Computed values

LAK on r²SCAN+rVV10 geometries predicts that MoSe2 (2H polytype, P63/mmc) containing 5.0×10²⁰ P atoms per cm³ on 1.56% of its Se lattice sites (bulk layered compound, periodic impurities in the neutral charge state, lattice vectors from r2SCAN+rVV10 before doping, SOC off) (remark: not checked against measurements) has a VBM spin splitting (minority − majority) of 0.037 eV.